When the (100) surface of Pd2Cu2InSn (space group I4mm) (7.5 Å film) is calculated with DFT (r2SCAN), the average distance from each atom to its closest neighbor is 2.620 Å, the film thickness measured between the outermost atomic centers is 5.930 Å and the smallest interatomic separation is 2.542 Å. When the (010) surface of Sc2Ag2SnS6 (space group C2/m) (11.2 Å film) is calculated with DFT (r2SCAN), the average distance from each atom to its closest neighbor is 2.524 Å, the film thickness measured between the outermost atomic centers is 9.541 Å and the smallest interatomic separation is 2.450 Å. We ran DFT (r2SCAN) on the tetragonal Cs₂OsCl₅Br(100) surface (space group No. 107) (thickness t = 7.3 Å) and found that its average distance from each atom to its closest neighbor is 2.628 Å, its film thickness measured between the outermost atomic centers is 6.860 Å and its smallest interatomic separation is 2.319 Å. We ran DFT (r2SCAN) on the tetragonal BeAg₂SnSe₄(100) surface (space group No. 82) (thickness t = 5.9 Å) and found that its average distance from each atom to its closest neighbor is 2.372 Å, its film thickness measured between the outermost atomic centers is 4.704 Å and its smallest interatomic separation is 2.201 Å.